Computed values

crystal, case, functional, remark, effective coordination number of Pb, largest displacement of Pb from its ideal site [Å], mean bond length of Ti [Å], shortest bond of Ti [Å], effective coordination number of Ti, largest displacement of Ti from its ideal site [Å]
Ruddlesden-Popper Sr5Ti4O13 with 1 Pb for Sr in 2 formula units, "stress-free, space group P1", r²SCAN+rVV10, not checked against measurements, 7.1, 0.19, 1.951, 1.873, 6, 0.05